DFT results

| Formula | Symmetry | Theory | Result |
|---|---|---|---|
| CaMg4Au2 | P42/mnm, no. 136 | DFT-r2SCAN | PDOS(EF) of calcium 3d orbitals per eV per atom of Ca 0.49; PDOS(EF) of gold 5d orbitals per eV per atom of Au 0.036 |
| CaLaCu2 | P21/m, no. 11 | DFT-r2SCAN | PDOS(EF) of calcium 3d orbitals per eV per atom of Ca 0.41; PDOS(EF) of lanthanum 5d orbitals per eV per atom of La 1.23; PDOS(EF) of lanthanum 4f orbitals per eV per atom of La 0.10; PDOS(EF) of copper 3d orbitals per eV per atom of Cu 0.053 |
| Sc2Cr4Si3C3 | C2/c, no. 15 | DFT-r2SCAN | PDOS(EF) of scandium 3d orbitals per eV per atom of Sc 0.26; PDOS(EF) of chromium 3d orbitals per eV per atom of Cr 0.43; PDOS(EF) of silicon 3p orbitals per eV per atom of Si 0.086; PDOS(EF) of carbon 2p orbitals per eV per atom of C 0.062 |
| KHgFe2I8 | P-1, no. 2 | r2SCAN+U+rVV10 | PDOS(EF) of mercury 5d orbitals per eV per atom of Hg 0.045; PDOS(EF) of iron 3d orbitals per eV per atom of Fe 0.85; PDOS(EF) of iodine 5p orbitals per eV per atom of I 0.28 |